Computed values

formula	symmetry	case	functional	remark	result
In2Rh3Mg(10-10) slab	No. 164	slab thickness = 7.7 Å	MACE-MPA-0 (machine-learned potential)	-	γ_surf 1.63 J/m2
ordered In0.8Ga0.2As0.6Sb0.4	No. 8	neutral Sb vacancy defect (v_{Sb}) (next to 1 Ga and 3 In), periodic cell with 30 atoms	GGA-PBEsol	doubtful: the moment doesn't fit the electron count, so bands are partly filled on this k-mesh	total magnetization of the cell 0.507 Bohr magnetons; maximum site-projected spin moment 0.047 Bohr magnetons
AgSnBi	F-43m	Ca substituting for Ag, 1 in 8	TM	-	DOS near E_F (about ±0.4 eV) 0.396 states/eV per atom
CuAg6	No. 139	Cd-for-Ag substitution (Cd_{Ag}) (site 1 of 3), substituted fraction x = 1/30	SOGGA11	-	substitutional energy -0.17 eV
AlZn4Au3Ba2	No. 115	neutral Zn vacancy defect (v_{Zn}) (site 2 of 3), periodic cell with 40 atoms	r2SCAN+SOC	-	DOS near E_F (about ±0.4 eV) 0.461 states/eV per atom
Ti5In2Bi	I4/mmm	(100) surface, 10.4 Å film	HSE	-	calculated band-gap energy 0.00 eV
InCu10La	No. 47	-	vdW-DF2	-	DOS near E_F (about ±0.4 eV) 0.410 states/eV per atom
Ga3Zn3Mg10	No. 189	neutral Zn vacancy defect (v_{Zn}), 32-site supercell, all Δμ = 0 relative to the elemental phases	r²SCAN	-	energy of formation 0.50 eV